formula; symmetry; system; method; remark; formation energy from the elements [eV atom⁻¹]
ordered CdS₀.₇₅Se₀.₂₅; P3m1; -; revPBE+D3; -; -0.71
In₃GaTe₂Se₂; F222; -; GGA-PBE; -; -0.32
PtNiGeSi; Pmc21; -; GGA-PBE; doubtful: it includes the strain energy of another functional's geometry; -0.44
TaNb₃As₂Bi₂; Cm; -; GGA-PBE; -; -0.14
ordered Sn₀.₅Ge₀.₅Te; -; freestanding sheet; MACE-MPA-0 (machine-learned potential); doubtful: it includes the strain energy of another functional's geometry; -0.15
ZnHfO₃; R3c; -; SevenNet-0 (machine-learned potential); -; -2.67
SnGe₄Se₂Te₃; Cm; -; PET-MAD-S 1.6 (machine-learned potential); -; -0.12
Sr2NiTeO6; P4/mcc; -; GGA-PBE; not the ground state; -1.72
HfSi7C8; Pm; -; TPSS; doubtful: it includes the strain energy of another functional's geometry; -0.25
MgZrRuZn; F4̄3m; -; GGA-PBEsol; -; -0.20
Ti2SeS; P-6m2; -; r²SCAN; -; -1.41
SrHg₂Si₂; I4/mmm; -; GGA-PBE; -; -0.16